DFT results

r2SCAN+rVV10 run on Ca(OH)I in C2/m, #12 finished: mean Bader basin volume (Ca) = 13.5 Å³, mean Bader basin volume (O) = 17.5 Å³, mean Bader basin volume (H) = 2.9 Å³, mean Bader basin volume (I) = 48.4 Å³